Calculated properties

compound & space group & system & method & result & measured \\
\hline
tetragonal MgCuGe & P4/nmm, no. 129 & - & DFT-PBE & density 5.27 g/cm³; energy above competing phases 1 meV/atom; cohesive energy 3.10 eV/atom; states at Fermi level 0.30 per eV per atom & - \\
LuAcAg2 & Fm-3m & - & DFT-r2SCAN & density 9.58 g/cm³; cohesive energy 3.60 eV/atom; states at Fermi level 0.548 per eV per atom & - \\
CuMo2N3 & P-6m2 & - & r2SCAN+rVV10 & density 7.77 g/cm³; cohesive energy 5.56 eV/atom; states at Fermi level 0.368 per eV per atom & - \\
BaCe4Rh5 & P21/m & no spin & DFT-PBE & density 8.38 g/cm³; cohesive energy 5.43 eV/atom; states at Fermi level 1.522 per eV per atom & - \\
orthorhombic YTeBr & Pmmn, no. 59 & - & rev-vdW-DF2 & density 4.76 g/cm³; energy above competing phases 18 meV/atom & - \\
cadmium(II) sulfate & #63 & - & DFT-r2SCAN & density 4.39 g/cm³; energy above competing phases -92 meV/atom; cohesive energy 4.10 eV/atom & CdSO4 (Pmn21): density 4.691 g/cm³ (293 K) \\
monoclinic Ra$_2$PdAu & P2$_1$/m, no. 11 & - & DFT-r2SCAN & density 9.05 g/cm³; energy above competing phases 0 meV/atom; cohesive energy 3.20 eV/atom; states at Fermi level 0.54 per eV per atom & - \\
orthorhombic Tl$_3$SeBr & Cmcm, no. 63 & - & r2SCAN+rVV10 & density 7.64 g/cm³; energy above competing phases 104 meV/atom; cohesive energy 2.79 eV/atom & - \\
WNiSi & Cmcm & - & DFT-r2SCAN & density 12.36 g/cm³; energy above competing phases -76 meV/atom; cohesive energy 6.18 eV/atom; states at Fermi level 0.42 per eV per atom & - \\
hexagonal LaBiCl$_6$ & P-6, no. 174 & - & r2SCAN+rVV10 & density 4.54 g/cm³; energy above competing phases 9 meV/atom; cohesive energy 3.87 eV/atom & - \\
trigonal Ni$_3$Sb$_2$Se$_2$ & P-3m1, no. 164 & - & DFT-r2SCAN & density 7.61 g/cm³; cohesive energy 3.69 eV/atom; states at Fermi level 0.365 per eV per atom & - \\
cubic Ag$_9$GaTe$_2$S$_4$ & P2$_1$3, no. 198 & - & r2SCAN+rVV10 & density 7.06 g/cm³; energy above competing phases -8 meV/atom; cohesive energy 3.29 eV/atom & - \\
tetragonal PdTl$_2$ & I4/mcm, no. 140 & - & DFT-PBE & density 12.22 g/cm³; energy above competing phases -4 meV/atom; cohesive energy 2.71 eV/atom; states at Fermi level 0.43 per eV per atom & - \\
CaNd2N2Se & P63/mmc & - & DFT-r2SCAN & density 6.09 g/cm³ & - \\
hexagonal BaPdAg & P6$_3$/mmc, no. 194 & - & DFT-PBEsol & density 7.36 g/cm³; states at Fermi level 0.37 per eV per atom & - \\
rhombohedral TlZrTe$_2$ & R3m, no. 160 & nonmagnetic calculation & r2SCAN+rVV10 & density 7.58 g/cm³; cohesive energy 4.14 eV/atom; states at Fermi level 0.648 per eV per atom & - \\
tetragonal BaIrGa & P4/nmm, no. 129 & - & DFT-r2SCAN & density 8.17 g/cm³; cohesive energy 4.56 eV/atom; states at Fermi level 0.07 per eV per atom & - \\
monoclinic Rb$_2$Zn$_2$O$_3$ & P2$_1$/c, no. 14 & - & DFT-r2SCAN & density 5.25 g/cm³; energy above competing phases 53 meV/atom; cohesive energy 3.31 eV/atom & - \\
TiPtAl5 & P4/mmm & - & DFT-r2SCAN & density 5.49 g/cm³; energy above competing phases 79 meV/atom; cohesive energy 4.63 eV/atom; states at Fermi level 0.40 per eV per atom & - \\
Ge3SiO8 & C2/m & - & DFT-r2SCAN & density 5.81 g/cm³; energy above competing phases 50 meV/atom; cohesive energy 5.32 eV/atom & - \\
cubic MgPd$_2$Pb & Fm-3m, no. 225 & - & DFT-r2SCAN & density 10.39 g/cm³; energy above competing phases 38 meV/atom; cohesive energy 3.65 eV/atom; states at Fermi level 0.40 per eV per atom & - \\
orthorhombic LiAlSiO$_4$ & I2$_1$2$_1$2$_1$, no. 24 & - & DFT-r2SCAN & density 2.95 g/cm³; energy above competing phases 66 meV/atom; cohesive energy 6.00 eV/atom & LiAlSiO4 (eucryptite): density 2.67 g/cm³ (specific gravity) \\
rhombohedral Sc$_2$CCl$_2$ & R-3m, no. 166 & - & r2SCAN+rVV10 & density 3.19 g/cm³; energy above competing phases -59 meV/atom; cohesive energy 5.63 eV/atom & - \\
CoSbSe & P21/c & - & r2SCAN+rVV10 & density 7.84 g/cm³; energy above competing phases 8 meV/atom; cohesive energy 3.81 eV/atom; states at Fermi level 0.12 per eV per atom & CoSbSe (marcasite type, Pnnm): density 7.68 g/cm³ (298 K, X-ray density) \\